{"formula": "Ti_6 cluster on 1L-MoSe2", "case": "most favorable stacked or standing-up configuration", "xc": "r2SCAN+rVV10", "shortest Ti-Ti distance in the cluster [angstrom]": 2.32, "shortest distance to a surface Se atom [angstrom]": 2.43, "Σq_Bader over the cluster atoms [e]": 2.96, "Hirshfeld-partitioned net spin moment on the supported cluster [Bohr magnetons]": 0.8, "cluster adhesion energy referenced to the unrelaxed gas-phase cluster in its supported shape (positive means bound) [eV]": 6.59}